DFT results

3C-SiC, titanium-on-silicon substitution, Δμ at the growth limit of lowest defect ΔH_f | r²SCAN with HSE06 band edges | formation energy with Fermi level at valence band top (charge 0): 2.44 eV | formation energy with Fermi level at valence band top (charge -1): 5.41 eV
GdCu3Fe4O12 in Im-3, (100) surface, ending in half a plane of O over half a plane of Fe, half a plane of O and 2 O, from the bulk band edges | r²SCAN+U | ionization potential: 6.20 eV